DFT results

| crystal | space group | theory | density of states at the Fermi level [per eV per atom] |
|---|---|---|---|
| tetragonal Ba<sub>2</sub>Bi<sub>3</sub>InPd<sub>4</sub> | No. 115 | r²SCAN+rVV10 | 0.56 |
| YMg6Zr | P4/mmm | DFT-r2SCAN | 0.24 |
| orthorhombic Co<sub>2</sub>Te<sub>2</sub>Y<sub>5</sub> | No. 63 | r²SCAN+rVV10 | 0.65 |
| orthorhombic GeRuTa | No. 46 | DFT-r2SCAN | 0.51 |
| tetragonal Ca<sub>5</sub>SnZn<sub>4</sub> | No. 123 | DFT-r2SCAN | 0.58 |
| monoclinic Ba<sub>2</sub>Ga<sub>2</sub>InSb<sub>4</sub> | No. 12 | r²SCAN+rVV10 | 0.19 |
| monoclinic NaTe<sub>6</sub>Tl<sub>3</sub>U<sub>2</sub> | No. 12 | r²SCAN+rVV10 | 0.18 |
| tetragonal MgPd<sub>5</sub>Si | No. 123 | DFT-r2SCAN | 0.31 |